r²SCAN+rVV10 run on monoclinic NdSmBr3 in #12 finished: formation energy per atom = -1.79 eV atom⁻¹
r2SCAN run on trigonal Tl3Mg2CdF9 in #164 finished: formation energy per atom = -2.81 eV atom⁻¹
r²SCAN+rVV10 run on CsLaSiSe4 in P21 finished: formation energy per atom = -1.54 eV atom⁻¹
r2SCAN run on hexagonal Y3AgIn3Ge2 in #189 finished: formation energy per atom = -0.64 eV atom⁻¹
r2SCAN run on tetragonal K3NpO2F5 in #88 finished: formation energy per atom = -3.20 eV atom⁻¹
r2SCAN run on monoclinic CsBC2F8 in #11 finished: formation energy per atom = -2.16 eV atom⁻¹
r²SCAN+rVV10 run on tetragonal Y2MgBi in #123 finished: formation energy per atom = -0.55 eV atom⁻¹
r2SCAN run on Ag3BiSb2S6 in P-1 finished: formation energy per atom = -0.28 eV atom⁻¹